First-principles data

r2SCAN+rVV10 predicts that Rb2MgGeCl6 (space group R-3) has a V/N of 26.4 A^3/atom.
r2SCAN+rVV10 predicts that CaCoSi (space group P4/nmm) has a ρ_calc of 3.75 g cm⁻³, an energy relative to the most stable decomposition products of 19 meV atom⁻¹, a cohesive energy of 4.48 eV per atom and an electronic density of states at the Fermi level N(EF) of 0.48 per eV per atom.
r2SCAN+rVV10 predicts that BaCuH (space group P4/nmm) has a ΔHf of -0.08 eV per atom.
DFT (r2SCAN) predicts that AgNbO3 (space group C2/m) has a ΔHf of -2.08 eV per atom.
r2SCAN+rVV10 predicts that BaSb2O6 (space group P-31m) (remark: without LO-TO splitting) has a highest phonon wavenumber at q = 0 (without LO–TO splitting) of 665 cm-1.
a fit to the RPA's screening (on r2SCAN's bands) gives GaAsO4 (space group I-4) a range-separation parameter μ of 1.29 Å⁻¹.
r2SCAN+rVV10 gives Li2AgBiBr6 (space group C2) a ρ_calc of 4.97 g cm⁻³, an energy relative to the most stable decomposition products of 6 meV atom⁻¹ and a cohesive energy of 2.89 eV per atom.
hybrid DFT (HSE06) predicts that ZnInPS (space group Pmn2_1) has a calculated band gap of 1.78 eV.
DFT (r2SCAN) predicts that CCl4 (space group P-43m) has a principal EFG component Vzz at Cl of 41.61 10²¹ V/m², a ηQ(Cl) of 0.00, a chlorine-35 nuclear quadrupole resonance (NQR) frequency of 41.10 MHz and a ³⁵Cl nuclear quadrupole coupling constant of 82.20 MHz.
DFT (r2SCAN) predicts that CuGaGe (space group F-43m) has a ΔHf of 0.03 eV per atom.
DFT (r2SCAN) gives RbScF4 (space group P4/mmm) a high-frequency dielectric constant ε∞ of 2.07, a min. optical phonon freq. of 6 cm-1, a top of the phonon spectrum at Γ with the LO–TO correction applied of 621 cm-1, a maximum principal refractive index n_max of 1.45 and a max. principal BEC of Sc of 3.68 e.
When In2S3 (β, I41/amd) is measured, the density is 4.63 g/cm³ (300 K). optB86b-vdW gives In2S3 (space group R3m) a ρ_calc of 4.50 g cm⁻³ and an energy relative to the most stable decomposition products of 15 meV atom⁻¹.
r2SCAN+rVV10 predicts that SnI2 (space group Pnma) has a mean refractive index change per unit pressure of 117.45 10⁻³ per GPa, a highest photoelastic stress coefficient of 173.9 per TPa, a max. AOFM for longitudinal acoustic waves of 609.42 10⁻¹⁵ s³/kg and a largest Brillouin scattering figure of merit n⁷p²/ρv of 5985 10⁻⁹ m² s/kg.
DFT (r2SCAN) gives NiP3 (space group Im-3) a magnetic moment per atom of 0.00 μB/atom.
isotropic Eliashberg theory in PBEsol gives LaRhSbO (space group P4/nmm) a superconducting Tc within the isotropic approximation to Eliashberg theory of 0.0 K.
r2SCAN+rVV10 gives Cd(BH4)2 (space group I4_1/acd) a magnetic moment per atom of 0.00 μB/atom.
Experiment gives AuF3 (P6122) a formation enthalpy of -83.3 kcal/mol (298 K). r2SCAN+rVV10 predicts that AuF3 (space group P2_12_12_1) has a ΔHf of -1.15 eV per atom.
DFT (r2SCAN) gives LiCaAl3N4 (space group I4_1/a) a magnetic moment per atom of 0.00 μB/atom.
As measured, AgSbSe2 (Fm-3m) has a formation enthalpy of -91 kJ/mol, or -0.236 eV/atom (298 K, EMF). hybrid DFT (HSE06) gives AgSbSe2 (space group R-3m) a ΔHf of -0.20 eV per atom.
DFT (r2SCAN) predicts that CsKO (space group F-43m) has a magnetic moment per atom of 0.00 μB/atom.
DFT (r2SCAN) predicts that Er2CBi (space group P6_3/mmc) (remark: 4f levels left out) has a calculated band gap of 0.00 eV.
phonons alone in r2SCAN, at 300 K predicts that ScTe (space group P6_3/mmc) has a mean free path of conduction electrons at room temperature with the r2SCAN meta-GGA of 4.2 nm.
HSE06+D3 gives alpha-MnS a magnetic moment per atom of 0.00 μB/atom.
DFT (r2SCAN) predicts that AgCu2S2 (space group P-42_1m) has an energy width ΔE of the transparent range above the lowest plasmon resonance of 0.00 eV, a hyperbolic window width ΔE of 0.00 eV, a metric chroma (C*) of 11, a lightness index L* of 46, an a* (+ red, − green) of -2 and a b* of -11.